Computed values

Crystal	Case	Functional	Remark	Lowest single-hop barrier (charge 0, the O-O bond passes to another pair of O) [eV]
O interstitial in amorphous In-Zn-O (In:Zn = 1:2)	mean of the values at the individual sites	HSE06	a learned potential made the glass; not checked against measurements; it may sooner change its charge at most sites; a lower hop is often missed	1.48